Crystal & Symmetry & Case & Functional & E$_{strained}$ − E$_{unstrained}$ [meV/atom] & avg. in-plane stress (+ = tension) [GPa] \\
\hline
indium gallium aluminum oxide In$_2$GaAlO$_6$ & R3, rhombohedral & +1.5% biaxial strain in the (10-10) plane & GGA-PBEsol & 4.502 & 4.382 \\
high cristobalite (SiO$_2$) & - & -2% biaxial strain in the (110) plane & BKS (force field) & 11.47 & -5.423 \\